| compound | theory | remark | result |
|---|---|---|---|
| YSb/SiGe(100) Schottky contact | r2SCAN with HSE06 band edges | this method failed its lab check | barrier height ΦBn 0.53 eV; barrier height ΦBp 0.50 eV |
| orthorhombic LaFeO3(001)/hexagonal CaP(10-10) junction | r2SCAN+rVV10 with HSE06 band edges | - | VBM of LaFeO3 relative to CaP -2.10 eV; CBM of LaFeO3 relative to CaP 0.53 eV |
| cubic Cu3NbSe4(110)/β-ZrMo2O8(001) junction | r2SCAN+rVV10 with HSE06 band edges | - | VBM of Cu3NbSe4 relative to ZrMo2O8 3.58 eV; CBM of Cu3NbSe4 relative to ZrMo2O8 1.40 eV |
| trigonal La2O3(0001)/tetragonal HgCdTe2(001) [zincblende (100)] junction | r2SCAN+rVV10 with HSE06 band edges | - | VBM of La2O3 relative to HgCdTe2 -1.90 eV; CBM of La2O3 relative to HgCdTe2 2.94 eV |
| hexagonal TaB2(10-12) on top of Ruddlesden-Popper Ba2ZrS4(001) | r2SCAN+rVV10 with HSE06 band edges | this method failed a lab check: a barrier's change between two metals on one substrate | barrier height ΦBn -0.79 eV; barrier height ΦBp 2.15 eV |
| P63/m Ba4Ta2O9(0001) on P-3m1 La2O2Se(0001) | r2SCAN+rVV10 with HSE06 band edges | - | VBM of Ba4Ta2O9 relative to La2O2Se -1.82 eV; CBM of Ba4Ta2O9 relative to La2O2Se 0.52 eV |
| hexagonal HfB2(10-11) deposited on δ-ZnCl2(010) | r2SCAN+rVV10 | - | minimum atom–atom distance between film and substrate 1.93 angstrom; interface dipole Δ -1.04 eV |
| WSe2 monolayer supported on V(100) | r2SCAN+rVV10 with HSE06 band edges | the sheet didn't stay whole; this method failed a lab check: a barrier's change between two contacts, against spectra | barrier height ΦBn 0.754 eV; barrier height ΦBp 0.995 eV |